{"formula": "hexagonal Sc3In", "sg": "P63/mmc", "case": "(10-11) surface, ending in 2 Sc over ScIn", "xc": "DFT (r2SCAN)", "moment within spheres of topmost atoms (Sc) [μB]": 0.43}
{"formula": "Ir2PuSi2", "sg": "P4/nmm", "case": "(100)-oriented surface, outermost layer Ir2PuSi2, subsurface Ir2PuSi2", "xc": "DFT (r2SCAN)", "moment within spheres of topmost atoms (Pu) [μB]": 5.00}
{"formula": "K2Ni(H2P2O7)2·2H2O", "sg": "P-1", "case": "(001)-oriented surface, outermost layer O, subsurface H, O and HO", "xc": "r²SCAN+U", "moment within spheres of topmost atoms (Ni) [μB]": 1.74}
{"formula": "FeI12Tb7", "sg": "R-3", "case": "(10-10)-oriented surface, outermost layer I, subsurface I, I, Tb, I, Tb, I, I, Tb and TbFe", "xc": "r²SCAN+rVV10", "remark": "4f moments left out", "moment within spheres of topmost atoms (Fe) [μB]": 0.56}